Computed values

With LDA, we obtain for C3 Ge1 Pb2 Si1 Sn1 in P1, no. 1 (remark: doubtful: it includes the strain energy of another functional's geometry) a mixing energy relative to GeSi3C3Sn and GePb3C3Sn in the Cm structure of -4.807 meV per atom.